Simulation summary

| crystal | system | theory | remark | segregation energy relative to a substitutional site in bulk Mo (negative = favorable segregation) [eV] |
|---|---|---|---|---|
| Cl at the Σ7 (321)[-111] symmetric tilt grain boundary in bcc Mo | most stable interstitial site, one solute atom per 0.93 nm² | r²SCAN | this method missed its lab check | -2.21 |